When the reaction Si-O + H2O → Si-OH + H-O of one molecule with one Si-O bond in organosilicate glass (SiCOH) in porous form (methyl:Si = 2:3, cell formula Si$_{27}$C$_{18}$O$_{45}$H$_{54}$) (at one 1.62 Å bond picked as typical, with the attacked Si bonded to 3 O and 1 C, and the leaving O to 2 Si at an angle of 141° to the bond) is calculated with r²SCAN+rVV10 (remark: this method missed its lab check on reaction energies; the glass is a bond-switching model), the reaction free energy (25 °C, 1 bar of each gas) is 0.69 eV, the reaction free energy (400 °C, 1 bar of each gas) is 1.28 eV and the reaction free energy (900 °C, 1 bar of each gas) is 2.01 eV.

We ran r²SCAN on HSE06 geometries on a hydrogen interstitial paired with an oxygen interstitial in elemental silicon (charge 0, spin 1/2, about Cs symmetry, nucleus: O with 2 Si at 1.62 to 1.65 Å, part of the defect, 2.99 Å from the atom with the most spin) (remark: this charge is never the stable one; probably depends on the cell's size; in a test radical the isotropic part was over 25% off the all-electron value) and found that its ¹⁷O isotropic hyperfine coupling constant is -8.79 MHz and its axial component of the ¹⁷O hyperfine tensor, (A∥ − A$_{iso}$)/2 is -0.13 MHz.

When GaMe3 adsorbed on W(110), with half a layer of O in threefold hollows (2×1) (coverage 0.88 per nm², reacted: split into GaC2H6 (on W) and CH3 (on W), 1 Ga-C bond opened) is calculated with vdW-DF2 (remark: not checked against measurements; other products may be lower), the reactive adsorption energy E$_{ads}$ vs. gas-phase adsorbate (more negative = stronger binding) is -0.87 eV.

When an O atom (bonded to 1 In, 1 Ga and 2 Zn at 1.93 to 2.11 Å) in a-InGaZnO$_4$ (cooling rate 270 K/ps) (defect-free, quenched sample 1) is calculated with LAK on r²SCAN geometries (remark: such values missed their lab check; a learned potential made the glass), the ¹⁷O QCC (C_Q) is -1.82 MHz.

When a gold interstitial in low quartz (silicon(IV) oxide) (charge +2, spin 1/2, about C2 symmetry, nucleus: Si with 4 O at 1.57 to 1.70 Å, 2.91 Å from the atom with the most spin, mean of 2 alike) is calculated with DD-PBE0 on HSE06 geometries (remark: the isotropic part lacks core polarization), the ²⁹Si a$_{iso}$ is 4.00 MHz and the axial component b of the ²⁹Si hyperfine tensor (A∥ = a + 2b) is 0.36 MHz.

We ran DFT-PBEsol on B at the coincidence interface of Mo(110) with O-terminated α-quartz SiO2(0001) (one solute atom per 1.19 nm², matched at 17:6 surface cells, rotated by 4.7°, SiO2 strained by -0.9% and -4.3%) (remark: the same calculation in r2SCAN missed its lab check; an idealized interface, with no sites tried inside the SiO2; the partner has distorted; the conductor would break within itself first; the fracture surfaces are metastable; the bare oxygen-rich face may have a lower form) and found that its Rice-Wang ΔW$_{sep}$ per solute, solute retained on the cleaved Mo surface (< 0 embrittling) is -0.76 eV.

When the aqueous cleavage of the Si-N bond of Si(NH2)3-N(SiH3)2 (a cluster model of silicon nitride) by HF with H3PO4 (3 further explicit waters, etchant at 1 mol/L, its parts already together, associative path) is calculated with ωB97M-V/SMD//B3LYP-D4 (remark: this method missed its lab check), the ΔG$_{TS4}$ relative to the sum of the isolated reactants (H transfer, T = 25 °C) is -79.7 kJ mol⁻¹, the Gibbs free energy of the fourth intermediate (adduct) relative to the separated reactants at 25 °C is -83.7 kJ mol⁻¹, the ΔG(TS5, Si-N breaking) at 25 °C relative to separated reactants is -66.9 kJ mol⁻¹ and the G(product complex) − G(separated reactants) at 25 °C is -125.9 kJ mol⁻¹.

We ran rev-vdW-DF2 on the surface reaction NO(ads) → N(ads) + O(ads) on Si-terminated NbSi$_2$(10$\bar{1}$2) (remark: the surface itself rearranges) and found that its N–O distance in the transition state, breaking bond is 1.72 Å, its TS imaginary mode frequency with a frozen slab (absolute value) is 372 cm⁻¹, its net Bader charge of the adsorbate at the transition state is -2.11 e and its ΔZPE‡ (forward) is -0.05 eV.

We ran HSE06 on r²SCAN geometries on an O atom (bonded to 4 In; 3.12 Å from the defect) at an O vacancy holding two H (charge +2; as one H on metal and a hydroxyl; the missing O was bonded to 4 In; nearest metals In at 2.0 Å, In at 2.1 Å, In at 2.4 Å, In at 2.6 Å and In at 3.5 Å) in amorphous indium-zinc oxide (1:1 In:Zn) (remark: such values missed their lab check; a learned potential made the glass) and found that its ¹⁷O QCC (C_Q) is 1.46 MHz.

When the reaction N2* → 2 N* on Mo(110) precovered with 16.9 Si per nm² (1.12 nm² cell) is calculated with optB88-vdW//rev-vdW-DF2 (remark: not checked against measurements), the surface reaction energy ΔE, each adsorbate in its own cell is -1.68 eV.

When In on Ga's site in zinc-blende GaSb (F-43m) (neutral) is calculated with DFT-PBEsol (remark: the host's gap nearly or wholly closes in this functional), the In–Sb stretching force constant for the 4 nearest Sb neighbors is 5.5 eV/Å².

We ran LDA on rescaled PBEsol geometries on the (111) surface of Ag (Fm-3m) (unreconstructed) (remark: not checked against measurements) and found that its surface energy σ is 1.17 J m-2. Experiment gives Ag (Fm-3m) a mean surface energy of 1.14 J/m².

We ran HSE06 on r²SCAN+rVV10 geometries on a substrate-free HfO$_2$ film 4 cation layers thick, cut parallel to the (001) plane of the monoclinic P21/c crystal (with 2 H2O taken up on each face per 26 Å² cell) (remark: not checked against measurements) and found that its E$_{rel}$ w.r.t. monoclinic P21/c bulk and H$_2$O(g) at 0 K is 13.2 meV per cation.

We ran r²SCAN+rVV10 on Hf(NO3)4 adsorbed on O-terminated TiN(111) with 1 ML O on the sites of the next N layer and H on 1/3 of the O atoms (0.93 nm² cell) (remark: includes a rearrangement of the surface) and found that its shortest adsorbate–surface O–Ti distance (O of the adsorbate, Ti of the surface) is 1.90 Å, its shortest adsorbate–surface N–Ti distance (N of the adsorbate, Ti of the surface) is 2.03 Å, its shortest adsorbate–surface O–H distance (O of the adsorbate, H of the surface) is 1.66 Å, its maximum N-O bond elongation upon adsorption is 16 % and its net QTAIM (Bader) charge of the adsorbed species is -1.22 e.

We ran PW6B95-D3(BJ)//ωB97X-D3(BJ) on the gas-phase reaction Zr(N(CH3)2)4 + SiH3OH → Zr(N(CH3)2)3(OSiH3) + HN(CH3)2 (second reactant: a molecular model of a lone silanol, in its smallest model; surface modeled: silica) (remark: not checked against measurements) and found that its enthalpy change of the reaction at 298 K is -97.3 kJ mol⁻¹.

We ran rev-vdW-DF2 on Ta((CH3)3CN)(HN(CH3)2)(N(CH3)2)2(NH2) adsorbed on N-terminated ε-TaN(10-11) and found that its maximum C–N bond distance in the adsorbate is 1.49 Å.

We ran ωB97X-D3(BJ) on gaseous SnCl4(NCMe)⁻ (doublet, in loosely held pieces, anion of: (acetonitrile)tetrachlorotin) and found that its Hirshfeld partial charge on tin is 0.36 e, its lowest Hirshfeld partial charge on any Cl atom is -0.35 e, its highest Hirshfeld charge on any Cl atom is -0.28 e, its Hirshfeld spin density on Sn is 0.42, its minimum Cl atomic spin population (Hirshfeld) is 0.07 and its highest Cl Hirshfeld spin population is 0.23.

When iron substituting for gallium in beta-gallia (C2/m, #12) (octahedral Ga site, charge +2, 3 unpaired electrons, no free-carrier scattering, averaged over directions) is calculated with PBEsol (partly with r²SCAN force constants) + T-matrix and Boltzmann transport (remark: the same calculation in r2SCAN missed its lab check on dopants that give free carriers; the defect's scattering is probably a little low; leaves out scattering by the defect's spin or reorientation; the change in the bonds probably reaches beyond the atoms calculated; sensitive to a small gap between the defect's levels), the κ$_{lat}$(300 K) at a defect concentration of 1×10¹⁷ cm⁻³ is 17.0 W/mK, the phonon thermal conductivity at 300 K and a defect density of 1 × 10¹⁸ cm⁻³ is 16.9 W/mK, the phonon thermal conductivity at 300 K and a defect density of 1 × 10¹⁹ cm⁻³ is 16.7 W/mK, the k$_{ph}$ (300 K, defect conc. 1e20 cm⁻³) is 14.8 W/mK and the lattice thermal conductivity κ$_L$ (300 K, 1e21 defects/cm³) is 8.90 W/mK.

We ran DFT-r2SCAN on Ta on C's site in 3C-SiC (F-43m) (remark: the spin is unsure) and found that its unpaired-spin count for q = +3 is 0.0, its unpaired-spin count for q = +2 is 1, its unpaired-spin count for q = +1 is 0.0 and its on-site magnetic moment of Ta in the +2 charge state, integrated over the PAW sphere is 0.33 μB.

When the reaction Mo(MeCp)(CO)2(NO) → O* + C8H7MoNO2* (Mo(MeCp)(CO)2(NO) = dicarbonyl(methylcyclopentadienyl)(nitrosyl)molybdenum) on bare copper(111) (0.88 nm² cell, gas at 10 Pa) is calculated with transition-state theory on optB88-vdW//r²SCAN+rVV10 (remark: r2SCAN+rVV10 missed its lab check on sticking probabilities; with estimated vibrations), the log10 of the site-normalized net reaction rate in s⁻¹ at 150 °C, with competing channels neglected is -1.7, the log10 of the site-normalized net reaction rate in s⁻¹ at 250 °C, with competing channels neglected is -1.8, the log10 of the site-normalized net reaction rate in s⁻¹ at 350 °C, with competing channels neglected is -1.9 and the log10 of the site-normalized net reaction rate in s⁻¹ at 450 °C, with competing channels neglected is -3.1.

When the gas-phase dissociation ZrFCl3⁻ → ZrFCl2⁻ + Cl is calculated with ωB97M-V//ωB97X-D3(BJ) (remark: not checked against measurements; a ground state's spin is unsure), the reaction energy for dissociation at 0 K is 5.06 eV.

When TiC (Fm-3m) is calculated with r²SCAN+rVV10 on rescaled r²SCAN geometries, the E$_{form}$ is -1.05 eV/atom. Measurements on it find a formation enthalpy of -44.1 kcal/mol (298 K).

We ran DFT-r2SCAN on a Zn atom (bonded to 5 O; 3.85 Å from the defect) at an O vacancy holding two H (charge +2; as one H on metal and a hydroxyl; the missing O was bonded to 1 Ga and 3 Zn; nearest metals Ga at 1.9 Å, Zn at 1.9 Å, Zn at 2.1 Å, Zn at 2.8 Å and Zn at 3.3 Å) in amorphous Ga-Zn oxide (Ga:Zn = 1:2) (remark: such values missed their lab check; a learned potential made the glass) and found that its ⁶⁷Zn NQCC (C_Q) is -23.6 MHz and its EFG asymmetry parameter η is 0.73.

When the reaction Hf(NMe2)4 → C8H23HfN4* + H* (by C-H scission; Hf(NMe2)4 = tetrakis(dimethylamido)hafnium) at a full inhibitor layer of iodoethane (bound by EtI → C2H4* + I* + ½ H2; 2.5 per nm²), less one molecule per cell, on bare ruthenium(0001) (1.57 nm² cell) is calculated with r²SCAN+rVV10 (remark: not checked against measurements; the inhibitors move aside, over an unknown barrier), the saddle-point energy relative to the isolated reactants is -0.72 eV, the activation energy from the adsorbed state is 0.55 eV and the E$_{TS}$(inhibited) − E$_{TS}$(uninhibited), each at its best site is 2.85 eV.